Simulation summary

[hybrid DFT (HSE06)] 4H-carborundum, B dopant on a Si site neighboring a Ge dopant on a Si site (BSi–GeSi), 4H polytype, charge 0, spin 1/2, on the hexagonal site of Si and the hexagonal site of Si, about C1 symmetry, nucleus: Si with 4 C at 1.86 to 1.89 Å, 1.86 Å from the atom with the most spin, the lower in isotropic coupling's size of 2 such: net spin on the atom (in its Voronoi cell) = 0.005 electrons, net s spin on the atom (in its PAW sphere) = -0.003 electrons, net p spin on the atom (in its PAW sphere) = -0.007 electrons, net d spin on the atom (in its PAW sphere) = 0.009 electrons
[DD-PBE0 on HSE06 geometries] monoclinic hafnium dioxide, Nb dopant on a Hf site neighboring the N interstitial (Nb_Hf–N_i), charge -1, spin 1/2, about C1 symmetry, nucleus: Hf with 7 O at 2.03 to 2.86 Å and 1 N at 2.18 Å, 3.53 Å from the atom with the most spin (remark: this charge is never the stable one): net spin on the atom (in its Voronoi cell) = 0.008 electrons
[r2SCAN on HSE06 geometries] cubic diamond (carbon), substitutional vanadium impurity, charge 0, spin 1/2, about D2d symmetry, nucleus: C with 3 C at 1.50 to 1.51 Å and 1 V at 1.81 Å, 1.81 Å from the atom with the most spin, mean of 4 alike: net spin on the atom (in its Voronoi cell) = 0.000 electrons
[DD-PBE0 on HSE06 geometries] monoclinic zirconium oxide, Ru dopant on a Zr site (RuZr), charge +2, spin 1, about C1 symmetry, nucleus: Ru with 7 O at 1.84 to 2.15 Å, part of the defect and with the most spin (remark: the ground state is unsure): net spin on the atom (in its Voronoi cell) = 1.346 electrons
[PBEsol on HSE06 geometries] c-elemental silicon, substitutional Au impurity neighboring a substitutional Se impurity (AuSi–SeSi), charge 0, spin 1/2, about Cs symmetry, nucleus: Si with 3 Si at 2.32 to 2.33 Å and 1 Au at 2.35 Å, 2.35 Å from the atom with the most spin (remark: not a gapped ground state in this method; sensitive to the k-mesh): net spin on the atom (in its Voronoi cell) = 0.019 electrons
[DD-PBE0 on HSE06 geometries] hafnium zirconate (HfZrO4) in Pc, F dopant on an O site neighboring a La dopant on a Hf site (FO–LaHf), polar orthorhombic phase, Hf and Zr in alternate (001) planes, charge -1, spin 1/2, on the O site with 1 Hf and 2 Zr at a mean 2.11 Å, about C1 symmetry, nucleus: Hf with 7 O at 2.05 to 2.25 Å, 3.21 Å from the atom with the most spin: net spin on the atom (in its Voronoi cell) = 0.102 electrons